DFT results

PBEsol gives triclinic Hg2MnS2Se2Zn in #1 (biaxially strained by +1.5% in the (001) plane) a net magnetic moment μ of 0.0 μB/atom.

WC gives hexagonal intermetallic NiPd5 in #189 a mean density of states in a window of roughly ±0.2 eV centred on EF of 1.884 states/eV per atom, a spin polarization ratio near the Fermi energy of -58.89 % and a maximum local spin moment of 0.979 μB.

HSE06 predicts that PbB2HfSe6 in R-3 has a computed band gap of 1.8 eV.

LDA gives trigonal sodium aluminum sulfide (NaAlS2) in #164 an effective mass of electrons of 0.46 m_0.

PET-OMat-S (machine-learned potential) gives LaRu2RhB2 in Cmmm a Hill-averaged shear modulus GH of 98.03 GPa, a polycrystalline Young's modulus (Hill) of 252.7 GPa, a νH of 0.289, a longitudinal sound velocity vl (polycrystalline) of 5.931 km/s, a speed of sound (shear waves, polycrystal) of 3.231 km/s and a Debye temperature ΘD from the average sound velocity of 448.2 K.

r²SCAN+SOC gives orthorhombic titanium gallium silicide (TiGaSi) in #63 (biaxially strained by -2.4% in the (001) plane) a mean density of states in a window of roughly ±0.2 eV centred on EF of 0.466 states/eV per atom, an E_strained − E_unstrained of 13.31 meV/atom and an average in-plane stress (σxx + σyy)/2 (tensile > 0) of -6.330 GPa.

PBEsol gives trigonal indium gallium arsenide (InGa5As6) in #157 a Debye temperature ΘD from the average sound velocity of 310.3 K.

PET-OMat-S (machine-learned potential) gives tetragonal intermetallic CoMn8 in #139 (remark: not the ground state) a bulk modulus of 98 GPa.

PBEsol predicts that tetragonal BInSb2 in #115 (+1.6% [001] uniaxial strain) (remark: doubtful) has an intrinsic resistivity at 300 K of 74 μΩ·cm.

PET-OMat-S (machine-learned potential) gives trigonal ordered ZnS0.25Se0.75 in #156 a lowest zone-center optical phonon frequency (negative if imaginary) of 43.56 cm^-1.

HSE06 gives orthorhombic ordered Hf0.5Ti0.5PdW in #44 (+2.25% [010] uniaxial strain) an atomic volume of 17 A^3/atom.

r²SCAN predicts that orthorhombic ordered NbW0.5Mo0.5 in #47 has an atomic volume of 17 A^3/atom.

r²SCAN predicts that HfV3P2 in I4mm (-0.75% biaxial strain in the (110) plane) has an atomic volume of 14 A^3/atom.

r²SCAN gives tetragonal Hf2Lu2O5Se2 in #139 (remark: without LO-TO splitting) a top zone-centre optical mode of 857 cm^-1.

HSE06 gives tetragonal nickel rhodium silicide (NiRhSi4) in #123 (remark: doubtful: it includes the strain energy of another functional's geometry) an alloy formation enthalpy from the Fm-3m parent compounds NiSi2 and RhSi2 of -39.97 meV/atom.

PBEsol gives orthorhombic intermetallic CuAuMg6Zn4 in #44 a mean density of states in a window of roughly ±0.4 eV centred on EF of 0.257 states/eV per atom and a highest Gamma-point phonon wavenumber of the calculated cell of 318.9 cm^-1.

PBEsol gives monoclinic Ag2Ga2GeO6 in #12 an effective mass of electrons of 0.39 m_0.

PET-OMAD-S (machine-learned potential) gives ZnHfN2 in P3m1 an atomic volume of 12 A^3/atom.

r²SCAN predicts that Cd2Be2STe3 in P3m1 has an effective mass of electrons of 0.22 m_0.

PET-OMat-S (machine-learned potential) predicts that TiRu3 in Pm-3m has an E_form of -0.2 eV per atom.

PBEsol gives hexagonal intermetallic Sc3Pt2Sn3 in #189 a mean density of states in a window of roughly ±0.2 eV centred on EF of 0.479 states/eV per atom, a Hill-averaged shear modulus GH of 50.17 GPa, a polycrystalline Young's modulus (Hill) of 129.9 GPa, a second-order elastic constant C11 of 182.9 GPa, a second-order elastic constant C12 of 85.95 GPa and a second-order elastic constant C13 of 77.78 GPa.

HSE06 predicts that tetragonal tantalum titanium niobium silicide (TaTiNb4Si4) in #83 has a mean density of states in a window of roughly ±0.2 eV centred on EF of 0.399 states/eV per atom.

PBEsol gives Mo3Ru2Cu3 in P-4m2 a second-order elastic constant C33 of 328.9 GPa, a second-order elastic constant C44 of 101.6 GPa and a νH of 0.379.

LAK predicts that ZrIr2Li in P4/mmm (remark: doubtful) has a ⟨vF⟩ of 4.511 10⁵ m/s.